PBEsol on HSE06 geometries run on monoclinic HfO2 (P21/c), C on O's site next to La on Hf's site, charge -2, spin 1/2, on the O site with 4 Hf at a mean 2.20 Å, about C1 symmetry, nucleus: Hf with 6 O at 2.05 to 2.34 Å and 1 C at 2.15 Å, 2.15 Å from the atom with the most spin finished: net spin on the atom (in its Voronoi cell) = 0.022 electrons
PBEsol on HSE06 geometries run on 4H-SiC, Ti_Si–Fᵢ center, 4H polytype, charge 0, spin 1/2, on the quasi-cubic site of Si, about Cs symmetry, nucleus: Ti with 1 F at 1.87 Å, 4 C at 1.99 to 2.20 Å and 3 Si at 2.53 to 2.58 Å, part of the defect and with the most spin (remark: this charge is never the stable one) finished: net spin on the atom (in its Voronoi cell) = 0.458 electrons